First-principles data

Compound	Space group	System	Theory	Remark	Result
Ca2Pt2Cd	Immm	-	HSE06	-	formation energy -0.88 eV/atom
Sc5In3N8	R-3m	-	PET-MAD-S 1.6 (machine-learned potential)	-	lowest optical phonon frequency at Γ (imaginary shown as negative) 62.61 cm^-1; direction-averaged lattice contribution to the thermal conductivity at 300 K 12.10 W/(m·K); 300 K lattice thermal conductivity (LTC) transverse to the c axis 13.44 W/(m·K); lattice contribution to the c-axis thermal conductivity at 300 K 9.423 W/(m·K); mean κ_lat of the monoisotopic crystal at T = 300 K 12.11 W/(m·K)
ε-InSe	P-6m2	+1.5% uniaxial strain along [11-20]	r²SCAN+D3(BJ)	-	average Poisson strain -0.442 %
Cs2NaRhCl6	P-3m1	-	r2SCAN	doubtful	effective mass of electrons 1.83 mₑ
Ga6PAs4Sb	Pmm2	-	r2SCAN	-	formation energy -0.40 eV/atom
MgCd4Se5	R3m	+2.4% biaxial strain in the (0001) plane	PBEsol	-	cell volume per atom 28.5 Å3/atom
FeGaGe	F-43m	-	r2SCAN	-	N(E) within ~0.2 eV of EF 0.843 states/eV per atom; ⟨vF⟩ 4.250 10⁵ m/s
Th4SiGe3Se4	C2/m	-	r2SCAN	-	crystal density 8.554 g/cm³; avg. NN distance rNN 2.972 Å; unit-cell edge length a 5.724 Å; b-axis length 17.65 Å; unit-cell parameter c 5.724 Å; lattice parameter β (conventional cell) 90.19 deg
YZnNiGe2	I-4m2	-	r2SCAN	-	N(E) within ~0.2 eV of EF 0.222 states/eV per atom
W2InGaO8	Imm2	at 4.5 GPa	r2SCAN	-	lowest optical phonon frequency at Γ (imaginary shown as negative) 86.87 cm^-1
Sb4Se4BrCl3	P3m1	-	HSE03	-	calculated bandgap 1.36 eV
Rh2CuPb	Fm-3m	-	PET-OMat-S (machine-learned potential)	-	cell volume per atom 15.8 Å3/atom
GaSnSe3	P-31m	-	r²SCAN+D3(BJ)	-	crystal density 5.462 g/cm³; avg. NN distance rNN 2.570 Å; unit-cell edge length a 6.602 Å; unit-cell parameter c 6.851 Å; average distance from the Ga site to its 6 nearest neighbors 2.649 Å
BaRh2As2	I4/mmm	on the lattice of BaRh2P2	LDA (VWN)	-	N(E) within ~0.2 eV of EF 0.555 states/eV per atom
CuInSnTe3Se	P1	-	HSE06	-	formation energy -0.36 eV/atom
Mg2HgZn2Se5	I-4m2	at 1.5 GPa	TASK	-	calculated min. direct gap 2.228 eV